Computed values

Compound  Space group  Case  Method  Remark  Formation energy [eV atom⁻¹]
CdHg4SSe4  Imm2  -  hybrid DFT (HSE06)  doubtful: it includes the strain energy of another functional's geometry  -0.39
Zr2Al2Si2C5  R-3m  -  DFT (LDA)  doubtful: it includes the strain energy of another functional's geometry  -0.33
SrCa3Se4  Imma  -  SOGGA  -  -1.98
Ag2Pt3Cu3  R-3m  -  DFT (r2SCAN)  -  -0.04
Cs2KRbIn4O4  P1  -  MACE-MPA-0 (machine-learned potential)  -  -1.12
Na2CdSiSe2S2  C2  -  DFT (LDA)  -  -0.87
TiNb3Ir4Co4  Imm2  -  hybrid DFT (HSE06)  doubtful: it includes the strain energy of another functional's geometry  -0.33
NbPd2Al3  P4/mmm  -  hybrid DFT (HSE06)  doubtful: it includes the strain energy of another functional's geometry  -0.84
HgZnTe2  I-42d  -  r2SCAN+rVV10  -  -0.34
Ca6Cu6As3PSb2  P-6  -  DFT (r2SCAN)  -  -0.81
Mo2Ru3Ni  P-6m2  -  hybrid DFT (HSE06)  doubtful: it includes the strain energy of another functional's geometry  0.11
Hf2Zr2Se4Te3S  Cm  -  PET-MAD-S 1.6 (machine-learned potential)  doubtful: it includes the strain energy of another functional's geometry  -1.39
Sr6Al3GaAs8  P1  -  hybrid DFT (HSE06)  -  -1.09
Y2Pt2In3  C2/m  -  DFT-PBEsol  -  -0.82
inverse perovskite Sr3GeO  Pnma  -  LAK  doubtful: it includes the strain energy of another functional's geometry  -1.54
TaAs  Cmcm  -  DFT-PBEsol  -  -0.53
Sn3Se2S4  -  sheet  DFT (LDA)  -  -0.38
La7YO12  Pm  -  hybrid DFT (HSE06)  -  -3.50
CsKPt2O4  Amm2  -  DFT-PBEsol  -  -0.96
MgPbBr4  P2/m  -  r2SCAN+D3(BJ)  -  -1.54
Hf2ZrPt2Se10  Cm  -  r2SCAN+D3(BJ)  -  -1.09
Ga2GeS  I-42d  -  DFT-PBEsol  -  -0.31
CoPS  Pmn21  -  mBEEF  doubtful: it includes the strain energy of another functional's geometry  -0.60
CuNi5Se8  F-43m  -  DFT-PBEsol  -  -0.31